DFT-r2SCAN gives Ni₂Pd₄Cu₃Sn₃ (P3m1) (P = 6 GPa) a ΔV/V0 of -3.458 %.
SCAN gives Pb2Ta2O7 (C2/m) (remark: doubtful: it includes the strain energy of another functional's geometry) an E_f of -2.41 eV atom⁻¹.
DFT-PBEsol gives MnAu₂Sn (Fm3̄m) an average volume per atom of 17.9 Å³ per atom.
r²SCAN+rVV10 predicts that Ca₄Hf₃TiO₁₁ (Pm) has a D(E) averaged from about 0.4 eV below to about 0.4 eV above EF of 0.150 states/eV per atom.
PET-OMat-S (machine-learned potential) gives InGa₂BP₄ (R3m) an average volume per atom of 19.8 Å³ per atom.
DFT-PBEsol gives Ta2Ir3Co3 (P-6m2) a D(E) averaged from about 0.2 eV below to about 0.2 eV above EF of 0.741 states/eV per atom.
LDA (VWN) predicts that HfPdNiAl (P6̄m2) has a computed energy band gap of 0.00 eV.
PET-MAD-S 1.6 (machine-learned potential) gives Pb2Cd2SnSe5 (R3m) an average volume per atom of 26.4 Å³ per atom.